amorphous InGaZnO$_{4}$ quenched at 3 K/ps, H atom (neighbours In at 1.77 Å (which has 3 O), Ga at 1.94 Å (4 O); nearest O at 2.30 and 2.65 Å) at an O vacancy with one H 2.5 Å away (charge 0; as H on metal; the missing O was bonded to 3 In; the metals nearest to the vacant site are In at 2.1 Å, In at 2.1 Å, In at 2.2 Å, Zn at 2.9 Å and Ga at 3.5 Å) | HSE06 on r²SCAN geometries (remark: a learned potential made the glass; it may ionize in a larger cell; this form is never the stable one in HSE06) | s contribution to the local spin moment in the PAW sphere 0.026 electrons
amorphous gallium zinc oxide with an atomic Ga:Zn ratio of 1:5, O atom (neighbours Ga at 1.83 Å (which has 3 O), Zn at 1.95 Å (4 O), Zn at 1.99 Å (4 O); 2.48 Å from the defect) at an O vacancy holding one H (charge 0; as H on metal; the missing O was bonded to 1 Ga and 2 Zn; nearest metals Zn at 1.8 Å, Zn at 2.1 Å, Zn at 2.7 Å, Ga at 2.7 Å and Zn at 2.8 Å) | HSE06 on r²SCAN geometries (remark: a learned potential made the glass; this form is never the stable one in HSE06) | s contribution to the local spin moment in the PAW sphere 0.010 electrons | p-projected spin density integrated over the atomic PAW sphere 0.112 electrons
non-crystalline In–Ga–Zn oxide with [In]:[Ga]:[Zn] = 1:3:6, H atom (neighbours Ga at 1.69 Å (which has 3 O), Zn at 1.76 Å (3 O); nearest O at 2.62 and 2.73 Å) at an O vacancy holding one H (charge 0; as H on metal; the missing O was bonded to 1 In, 1 Ga and 2 Zn; nearest metals Ga at 1.9 Å, Zn at 2.0 Å, Zn at 2.3 Å, In at 2.8 Å and Ga at 3.6 Å) | r²SCAN (remark: a learned potential made the glass; it may ionize in a larger cell; this form is never the stable one in HSE06) | s contribution to the local spin moment in the PAW sphere 0.003 electrons